Computed values

Crystal & Space group & Case & Method & Remark & Result \\
\hline
RhAl & Pm-3m & dissolved Bi, rich limits set by the pure elements or spontaneous vacancies, ignoring other compounds & r²SCAN & this method missed its lab check; may not be converged with the cell's size; this route is in doubt & activation energy for Rh-vacancy-mediated diffusion at equilibrium under Rh-rich conditions, referenced to the most stable site 8.33 eV; equilibrium E_a for Rh-vacancy-assisted diffusion from the ground-state site, Al-rich 3.01 eV \\
GB diffusion of Ir in the Σ5 (210)[001] symmetric tilt GB of fcc Rh & - & - & PBEsol & the same calculation in r2SCAN missed its lab check & diffusion barrier of the Ir_RhV_Rh pair along [1-20] 1.49 eV; diffusion barrier of the Ir interstitial or interstitialcy along [001] 1.11 eV; diffusion barrier of the Ir interstitial or interstitialcy along [1-20] 1.43 eV \\
dissociation of adsorbed CH3CH2OH into adsorbed CH2CH2OH and H on Ru(0001) with 1.9 preadsorbed Cp ligands per nm² & - & 1.59 nm² cell & harmonic transition-state theory on r2SCAN+rVV10//rev-vdW-DF2 & the same calculation in rev-vdW-DF2 missed its lab check on clean surfaces' barriers; any barrier to entering the layer is left out & log10 of the reactive sticking coefficient at 300 °C, neglecting site blocking by the layer -2.4 \\
4H-SiC & - & defect pair of a substitutional Al impurity at the Si site and a Si-on-C antisite, on the quasi-cubic site of C and the quasi-cubic site of Si, net spin 1 μB at charge 0 and 0 μB at charge -1 & r²SCAN & the pair isn't bound at some charges & mass-weighted lattice relaxation ΔQ between the 0 and -1 charge states 1.01 amu^½ Å; max. atomic displacement, 0/-1 0.14 Å \\
perovskite BaZrO3 supercell of 8 formula units with 2 Zr replaced by Er and 1 O removed & - & lowest arrangement found, stress-free, space group Pmm2 & r2SCAN+rVV10 & not checked against measurements & maximum O displacement from the ideal position 0.41 Å \\
F-terminated amorphous SiO2 (4.1 F nm⁻²) & - & O atom (bonded to C and Si; one of 3 alike) of intact adsorbed (3-aminopropyl)triethoxysilane, coverage 0.69 per nm² & r2SCAN+rVV10 & one small patch, and a learned potential made the glass; the surface is metastable, as it has a lower form & r(O-C) 1.43 Å; r(O-Si) 1.63 Å; Δz above the uppermost heavy atom of the adsorbate-free surface 1.6 Å \\
aqueous equilibrium [Au(H2O)2]⁺ + C10H12N2O8⁴⁻ ⇌ [Au(C10H13N2O8)(OH)]³⁻ + H2O & - & ligand, in any protonation state: ethylenediaminetetraacetate & ωB97M-V/SMD//B3LYP-D4 with 12 explicit outer waters & this method missed its lab check; the method's mean absolute error on like measurements is 2.5 log units & base-10 logarithm of the binding constant K at 25 °C 13.8; Δ_rG° at 25 °C -78.8 kJ/mol \\
Zr(OH)F2-OZr(OH)3 cluster model of ZrO2 at the third transition state of zirconium–oxygen bond scission by HF2⁻ in water & - & 3 further explicit waters, etchant at 1 mol/L, a path on which the metal first binds the new group; at this point: Zr-O breaks & B3LYP-D4/C-PCM & - & Zr–O distance to the leaving group 2.956 Å; modulus of the imaginary frequency ω_i 77 cm^-1 \\